vdW-DF3-opt1 predicts that Mg3Hf2Zr4In3 (P-1) (remark: doubtful: it includes the strain energy of another functional's geometry) has a mixing enthalpy with respect to P4/mmm MgZr2In and P4/mmm MgHf2In of -2.021 meV atom⁻¹.